Simulation summary

formula, symmetry, theory, remark, formation energy from the elements [eV/atom]
V2CGa, R-3m, r²SCAN+SOC, -, -0.5
CoNi8, I4/mmm, optB86b-vdW, doubtful: it includes the strain energy of another functional's geometry, 0.0
Al3Ge3Ni4Ta2, I4/mmm, HSE, -, -0.4
AuGeZn, F-43m, vdW-DF3-opt1, -, -0.1
Sn2PbSi, I-42d, HSE, -, 0.2
AgLiO6Ta2, R3, LDA, -, -2.7
CdRh5, P4/mmm, PET-OMAD-S (machine-learned potential), -, 0.0
PdPt3Ag4, C222, GGA-PBEsol, -, 0.0
CuMg2Ni, P4/mmm, rMS-RPBEl, -, -0.1
Al3Ga4Sb7, R3m, r²SCAN, -, -0.2
NbIrPb, F-43m, GGA-PBEsol, -, -0.1
Cu3Sr, R-3m, GAM, -, 0.2
scandium aluminate, R-3, r²SCAN+D3(BJ)-ATM, -, -3.6
Cs2KMoBr6, Fm-3m, HSE, -, -1.6
Ag3InLa2, Cm, GGA-PBEsol, -, -0.4
VNb2TaC4, Pmmm, HSE, doubtful: it includes the strain energy of another functional's geometry, -0.6
RbLaSnBr6, P312, vdW-DF2, doubtful: it includes the strain energy of another functional's geometry, -1.9
Cl4KNa2Tl, P2/m, PBEsol+D3(BJ), doubtful: it includes the strain energy of another functional's geometry, -1.7
CdGe2P4Pb, I-4, HSE, -, 0.0
S2Te4W3, P1, optB88-vdW, -, -0.3
ordered Mg0.75Cd0.25S0.25Te0.75, R3m, PET-OMat-S (machine-learned potential), -, -0.9
BaO6RhSb, P312, LDA, -, -1.8
lithium aluminum selenide, P-3m1, r²SCAN+D3(BJ), -, -1.2
Br2Cl4Cs2Hf, I4/mmm, PET-OMAD-S (machine-learned potential), -, -2.0
Na3TaO4, C2/m, r²SCAN+D3(BJ)-ATM, -, -2.5
AgMg2Pd, Fm-3m, MACE-MPA-0 (machine-learned potential), -, -0.5
Bi2OS2, Ibam, r²SCAN+D3(BJ), doubtful: it includes the strain energy of another functional's geometry, -0.7
SrCuSi, P63/mmc, PET-OMat-S (machine-learned potential), -, -0.3
ordered Ga0.2Al0.8P0.2Sb0.8, R3m, MS-PBEl, -, -0.2
AlFe8Ga2Zn, P-1, LDA, doubtful: it includes the strain energy of another functional's geometry, -0.1
AsIn6P3Sb2, P3m1, PET-OMAD-S (machine-learned potential), -, -0.1
ordered NaIn0.5Al0.5SeS, C2, PET-OMAD-S (machine-learned potential), -, -1.0